Simulation summary

r2SCAN gives orthorhombic Mg₆RhAg₅ (space group Immm, orthorhombic) a ρ × λ (worst axis) of 13.8 ×10⁻¹⁶ Ω m². r2SCAN predicts that hexagonal PrPdSn (space group P6̄2m, hexagonal) has an Im ε_inter at ħω = 0.5 eV of 15, an Im ε_inter at ħω = 0.75 eV of 20, an Im ε_inter at ħω = 1 eV of 34, an Im ε_inter at ħω = 1.25 eV of 30, an Im ε_inter at ħω = 1.5 eV of 31 and an Im ε_inter at ħω = 2 eV of 19. r2SCAN gives monoclinic Sc₄SbAsSe₂ (space group P2/m, monoclinic) (remark: metallic, and in good metals electrons carry most of the heat) a bulk-to-shear modulus ratio of 1.56, a longitudinal sound velocity vL of 5.43 km/s, a speed of sound (transverse waves) of 3.19 km/s, an average sound speed v_avg of 3.54 km/s, a ΘD of 378 K and a minimum lattice thermal conductivity κ_min of 0.84 W/m·K. r2SCAN predicts that monoclinic CsHS₂O₆F₂ (space group C2/c, monoclinic) has a magnitude of e²qQ/h at the H site of 0.038 MHz, a maximum hydrogen nuclear quadrupole resonance (NQR) frequency of 0.035 MHz, a Vzz(S) of 9.09 ×10²¹ V/m², an EFG asymmetry parameter η at the S site of 0.57, a magnitude of e²qQ/h at the S site of 15.3 MHz and a maximum sulfur nuclear quadrupole resonance (NQR) frequency of 8.03 MHz. r2SCAN gives rhombohedral La₆AsO₁₂ (space group R3̄, rhombohedral) a formation energy of -3.16 eV per atom. r2SCAN gives tetragonal VNi₂Ru (space group I4̄m2, tetragonal) a bare intraband plasma frequency ħω_p of 4.36 eV, a lowest volume plasmon energy Ep of 11.33 eV, a solar absorptivity of the opaque material of 33 %, a T_lum (film thickness 10 nm) of 8 %, a spectral width of the hyperbolic regime of 0.00 eV and an average interband ε₂ between 800 and 2500 nm of 53. r2SCAN gives monoclinic Zr₂CN (space group C2/c, monoclinic) an ε1 at 633 nm of -1.6 and an ε″(633 nm) of 3.6. r2SCAN gives tetragonal V₂CuAl (space group I4/mmm, tetragonal) a N(EF) of 0.50 per eV per atom. r2SCAN gives triclinic Mn₂CuZn₉ (space group P1̄, triclinic) a Mn 3d projected DOS at the Fermi level (states/eV per Mn atom) of 0.79, a Cu 3d projected DOS at the Fermi level (states/eV per Cu atom) of 0.092 and a Zn 3d projected DOS at the Fermi level (states/eV per Zn atom) of 0.009. r²SCAN+rVV10 gives trigonal KAgTeI₆ (space group P312, trigonal) a mean Bader charge on potassium atoms of 0.83 e, a mean Bader charge on silver atoms of 0.41 e, a mean Bader charge on tellurium atoms of 0.94 e and a mean Bader charge on iodine atoms of -0.36 e. HSE06 predicts that LiBaCeO3 (space group Cmcm) has a calculated minimum direct energy gap of 1.92 eV. r2SCAN gives La5Y2In (space group Fmm2) a 11 component of the elastic stiffness tensor in Voigt notation of 60.4 GPa, a 12 component of the elastic stiffness tensor in Voigt notation of 22.7 GPa, a 13 component of the elastic stiffness tensor in Voigt notation of 20.2 GPa, a 22 component of the elastic stiffness tensor in Voigt notation of 58.6 GPa, a 23 component of the elastic stiffness tensor in Voigt notation of 23.1 GPa and a 33 component of the elastic stiffness tensor in Voigt notation of 58.0 GPa.